DFT results

Formula; Case; Theory; Remark; Result
gaseous BH2; name: boron dihydride; PBE0-D3(BJ)//ωB97X-D3(BJ); not checked against measurements; "VIE 9.21 eV; vertical electron affinity 0.38 eV"
rock salt AlN with Cr on 50% of the cation sites; stress-free, one quasi-random Al24Cr24N48 cell; r2SCAN+rVV10; "not checked against measurements; an electronic state is unsure"; unit-cell edge length a 4.111 Å